Computed values

1. bcc W bicrystal with interstitial P at its Σ3 (111)[11̄0] symmetric tilt boundary, one P atom per 0.17 nm² of boundary, pulled along its normal at 0 K with the lateral lattice held, 30-site bicrystal 4.5 Å across at its narrowest with boundaries 14 Å apart: r2SCAN (remark: less sure, as a step didn't converge; a rearranged structure's, as it gave way in part first, so it may depend much on the loading steps) mean lateral stress (at the highest normal stress, tension positive) 17.3 GPa
2. reactant complex of the gas-phase ligand exchange NbH3Cp2 + AlCl3 → NbH2Cp2Cl + AlHCl2, singlet: PW6B95-D3(BJ)//ωB97X-D3(BJ) (remark: not checked against measurements) enthalpy at 298 K relative to the separated reactants -139.0 kJ/mol